Q: What does HSE06 give for As3 Ga4 In2 Sb3 (P3m1)?
A: The computed direct gap Eg,dir is 0.179 eV.

Task: estimate the LDA result for wurtzite-derived Mg2SbN3.
Answer: computed direct gap Eg,dir 1.641 eV

Q: What does HSE06 give for ScKSe2 (R3m)?
A: The computed direct gap Eg,dir is 2.646 eV.

Q: What does HSE06 give for C1 Hg1 N2 (P2_1/c) (ε_[001] = +2.4%, uniaxial)?
A: The computed direct gap Eg,dir is 3.472 eV.

Q: What does HISS+SOC give for LaCO3F (P-62m) (+2.4% shear strain between [0001] and [11-20])?
A: The computed direct gap Eg,dir is 8.136 eV.

Task: estimate the B3LYP result for wulfenite (PbMoO4) (at 9 gigapascals).
Answer: computed direct gap Eg,dir 4.005 eV

Task: estimate the TASK result for ordered WSe0.25Te1.75 (Cm).
Answer: computed direct gap Eg,dir 1.040 eV

Task: estimate the revM06 result for Ge2 Si3 Sn1 (I-4m2) (under uniaxial strain of -3.6% in the [001] direction, other dimensions fixed).
Answer: computed direct gap Eg,dir 1.711 eV

Task: estimate the HSE12s result for AlSe (R-3m).
Answer: computed direct gap Eg,dir 2.878 eV

Q: What does DD-r2SCANH give for 10H-SiC (P3m1) (+1% (10-10) biaxial strain, out-of-plane dimension fixed)?
A: The computed direct gap Eg,dir is 4.447 eV.
When unstrained SiC (3C, F-43m) is measured, the smallest direct gap is 6.0 eV (298 K).

Q: What does DD-r2SCANH give for LiTiRhPb (F-43m) (on the lattice of LiZrRhPb)?
A: The computed direct gap Eg,dir is 1.608 eV.

Task: estimate the MGGAC result for KC (potassium carbide) (P-62m).
Answer: computed direct gap Eg,dir 4.361 eV

Q: What does TPSSh give for CsKSe (cesium potassium selenide) (C2/m) (fixed CsTlSe cell)?
A: The computed direct gap Eg,dir is 2.342 eV.

Task: estimate the GW (G₀W₀@HSE06) result for Au2 Ba1 Se1 Si1 Te3 (P1).
Answer: computed direct gap Eg,dir 1.631 eV

Task: estimate the revM06 result for Rb3SeO4H (P-43m) (on the lattice of Cs3SeO4H).
Answer: computed direct gap Eg,dir 6.036 eV

Q: What does HISS give for Mg2HgZnS4 (P3m1) (at 4 GPa)?
A: The computed direct gap Eg,dir is 2.767 eV.